Simulation summary

formula	space group	method	remark	magnetic moment [Bohr magnetons per atom]
In2Cu2SiS6	Cc, monoclinic	HSE	-	0.0
LaPd5	P6/mmm	GGA-PBE	-	0.0
Mg2C3 (magnesium sesquicarbide)	Pnnm, orthorhombic	HSE	-	0.0
Rb3GdF6	P21/c	r²SCAN	the magnetic order is undecided	0.7
CuPS3	C2/m, monoclinic	HSEsol	-	0.0
SnCu2O2	P21/c, monoclinic	r²SCAN	-	0.0
CdTl3SbO5	P-1, triclinic	r2SCAN+rVV10	-	0.0
AuSrLiGe	F-43m, cubic	GGA-PBE	-	0.0
SrFeO4	I41/a	r2SCAN+U+rVV10	-	0.0
FeNi3K4O8	P2, monoclinic	r2SCAN+U	the magnetic order is undecided	0.1
TiCrB3	Cmcm	GGA-PBE	-	0.0
FeMnO2	R-3m, rhombohedral	r²SCAN	-	0.0
MoOF	Pmn21, orthorhombic	r2SCAN+U	-	0.0
Cs2Sb3	Fmmm, orthorhombic	HSEsol	-	0.0
VFe2O5F	Cc, monoclinic	r2SCAN+U	-	0.0
CsTlTa2S6	Cm	r²SCAN	-	0.0
FrSbPo2	R-3m, rhombohedral	r2SCAN+rVV10	-	0.0
GdLi2KAs2	P-3m1, trigonal	r²SCAN	-	0.0
Ga2ReGe	P42nm, tetragonal	GGA-PBE	-	0.0
Rb2Te (rubidium telluride)	Pbcm, orthorhombic	r²SCAN	-	0.0
PbLi	R-3m, rhombohedral	r²SCAN	-	0.0
Al2Ti3Sc3Ge2	P21/m, monoclinic	GGA-PBE	-	0.0
MnRhTe	F-43m	r2SCAN+rVV10	-	1.4
TlSbO3	R-3, rhombohedral	optB86b-vdW	-	0.0
PtBa	Cmcm, orthorhombic	GGA-PBE	-	0.0
MnTl3LiCl6	R-3m, rhombohedral	r2SCAN+U+rVV10	-	0.0
YMnGa	Amm2	r²SCAN	-	0.3
CoKSe2	I-42d, tetragonal	r2SCAN+rVV10	-	0.0
AlGaO3	P63/mmc, hexagonal	HSE	-	0.0
Na2TiN2	Ibam	HSEsol	-	0.0
Co5Li3O10	C2/m, monoclinic	r2SCAN+U	-	0.0
Pb3Cl5F	Imm2, orthorhombic	HSE	-	0.0